DFT results

| Crystal | Symmetry | System | Theory | Result |
|---|---|---|---|---|
| ScHfCoZn | P4mm, No. 99 | Zr_Hf, with 25% zirconium | HSEsol | density of states within about 0.4 eV of the Fermi level 0.452 states/eV per atom; spin polarisation near the Fermi level 12.13 % |
| Cu3SbSe4 | Pmn21, No. 31 | neutral Vac_Se (site 2 of 3), supercell size: 32 atoms | BEEF-vdW | density of states within about 0.4 eV of the Fermi level 0.351 states/eV per atom |
| CaY3Si8 | P-4m2, No. 115 | neutral Vac_Si (site 3 of 4), supercell size: 24 atoms | DFT-PBEsol | density of states within about 0.4 eV of the Fermi level 0.327 states/eV per atom |
| Zr2AgIn | I4/mmm, No. 139 | - | DFT-HSE06 | density of states within about 0.4 eV of the Fermi level 0.786 states/eV per atom |
| PtCu3 | Pm-3m, No. 221 | Ru_Pt, sublattice concentration 1/8 | N12 | density of states within about 0.4 eV of the Fermi level 0.524 states/eV per atom; spin polarisation near the Fermi level -3.40 %; net spin moment of the cell 0.739 μB; largest spin moment on one atom 0.487 μB |
| Sn2Si5C6Ge | R3m | B substituting for C (site 6 of 6), 16.7% B | optB86b-vdW | density of states within about 0.4 eV of the Fermi level 0.130 states/eV per atom |
| NbNi2 | Fd-3m, No. 227 | Hf_Nb, sublattice concentration 1/8 | DFT-PBEsol | density of states within about 0.4 eV of the Fermi level 1.341 states/eV per atom; spin polarisation near the Fermi level 0.94 %; largest spin moment on one atom 0.205 μB |
| Ba2Pd6AlB | C2/m | neutral Ba interstitial, 30-atom cell | DFT-PBEsol | density of states within about 0.4 eV of the Fermi level 0.388 states/eV per atom |
| LuAuSi | P-6m2, No. 187 | Ga_Si, sublattice concentration 1/8 | DFT-r2SCAN | density of states within about 0.4 eV of the Fermi level 0.165 states/eV per atom |
| inverse Heusler Mn2CoSi | - | - | vdW-DF2 | density of states within about 0.4 eV of the Fermi level 0.745 states/eV per atom; spin polarisation near the Fermi level 69.03 %; largest spin moment on one atom 2.477 μB |
| CaPd2Zn2 | I4/mmm, No. 139 | neutral B_i, supercell size: 30 atoms | r²SCAN+SOC | density of states within about 0.4 eV of the Fermi level 0.348 states/eV per atom |
| HfZrAl4 | F-43m, No. 216 | neutral Vac_Zr, supercell size: 24 atoms | LAK | density of states within about 0.4 eV of the Fermi level 0.364 states/eV per atom |